DFT results

[HSE06] In2GaAs2Sb (I-4m2), (100) surface, 4.3 Å film: calculated minimum direct band gap = 1.247 eV
[r²SCAN] arsenopyrite-type FeAsSe: calculated minimum direct band gap = 0.752 eV; vs measured: band gap 0.6 eV (arsenopyrite type, ceramic, thermal gap, from data at 600-900 K, resistivity versus temperature)
[HISS] copper zinc gallium selenide CuZnGaSe3 (Cm, no. 8), (010) surface plane, 5.9-Å-thick slab: calculated minimum direct band gap = 2.414 eV
[HSE06] Ga3Al2NP4 (Cm, no. 8), (010) surface plane, 3.7-Å-thick slab: calculated minimum direct band gap = 3.129 eV